First-principles data

| crystal | space group | system | theory | result |
|---|---|---|---|---|
| asymmetric coincidence-site-lattice GB in bcc W, Σ = 75, 52.2°, (3 -4 0)/(2 -11 10), with O interstitial | - | site ranked 38 of 117 from the most stable by a learned potential, 0.66 solute atoms per nm² | DFT-r2SCAN | minimum O–W separation 2.08 Å; net Bader charge of the O solute atom -1.29 e; oxygen solute atomic volume from Voronoi tessellation 11.5 Å^3 |
| WC (tungsten carbide) | P-6m2 | bound O–vacancy pair, with the vacancy on the C site,, O next to 6 W and 8 C | DFT-r2SCAN | d_min(O-W) 2.24 Å; d_min(O-C) 2.82 Å; off-center displacement of O from the vacancy at the nearest ideal C site 0.00 Å |